{"formula": "ordered Zn₀.₅Cd₀.₅SiO₃", "sg": "Cm", "xc": "PBEsol", "density [g/cm³]": 5.709, "mean distance to the nearest neighbour [Å]": 1.825, "lattice constant a [Å]": 11.52, "lattice constant b [Å]": 2.831, "lattice constant c [Å]": 5.967, "β of the conventional cell [°]": 99.45}
{"formula": "Fe₂CoNiAl₄", "sg": "P4/mmm", "xc": "PBE", "density [g/cm³]": 5.955, "mean distance to the nearest neighbour [Å]": 2.472, "mean distance from Ni to its 8 nearest neighbours [Å]": 2.498, "mean distance from Co to its 8 nearest neighbours [Å]": 2.464}
{"formula": "GaScAl₂O₆", "sg": "R3", "xc": "PBEsol", "density [g/cm³]": 4.636, "mean distance to the nearest neighbour [Å]": 1.899, "lattice constant a [Å]": 4.979, "lattice constant c [Å]": 13.24, "mean distance from Al to its 6 nearest neighbours [Å]": 1.928, "mean distance from Sc to its 6 nearest neighbours [Å]": 2.114}
{"formula": "ordered CaTe₀.₂₅Se₀.₇₅", "sg": "Pm-3m", "xc": "PBEsol", "density [g/cm³]": 4.044, "mean distance to the nearest neighbour [Å]": 2.998, "lattice constant a [Å]": 5.995, "mean distance from Se to its 6 nearest neighbours [Å]": 2.998, "mean distance from Te to its 6 nearest neighbours [Å]": 2.998}